PET-OMat-S+D3(BJ) (machine-learned potential) predicts that ordered Mg0.5Zn0.5O in P3m1 has an average volume per atom of 12.0 Å3/atom.